Simulation summary

formula & space group & case & functional & remark & result \\
\hline
KNa4I5 & Immm & neutral I vacancy (site 2 of 3), 30-atom cell, from the pure elements & r²SCAN & - & energy of formation 4.01 eV \\
RuIr2Co2 & - & (0001) film, about 10 Å thick (on the ordered crystal's own axes) & r²SCAN & doubtful: the cell isn't fully relaxed & electron work function 5.52 eV \\